First-principles data

With r²SCAN+rVV10, we obtain for amorphous In87Zn13 oxide (remark: a learned potential made the glass) a density of 6.787 g/cm³, a Young's modulus E of 111.240 GPa, an average cation coordination number of 5.452, a mean bond distance of 2.144 Å and a per-atom formation energy of -1.753 eV atom⁻¹.
Calculations on amorphous Hf<sub>27.1</sub>Y<sub>9.5</sub>O<sub>53.2</sub>N<sub>10.1</sub> with r²SCAN+rVV10 (remark: a learned potential made the glass) yield a density of 8.503 g/cm³, a Young's modulus E of 135.666 GPa, an average cation coordination number of 6.193, a mean bond distance of 2.172 Å and a per-atom formation energy of -3.413 eV atom⁻¹.
With r²SCAN+rVV10, we obtain for amorphous Ge28Ga17Se55 (remark: a learned potential made the glass) a density of 4.75 g/cm³.
With r²SCAN+rVV10, we obtain for amorphous (Y2O3)0.324(ZrO2)0.529(Ta2O5)0.147 (remark: a learned potential made the glass) a density of 6.217 g/cm³, a Young's modulus E of 136.699 GPa, an average cation coordination number of 6.680, a mean bond distance of 2.199 Å and a per-atom formation energy of -3.657 eV atom⁻¹.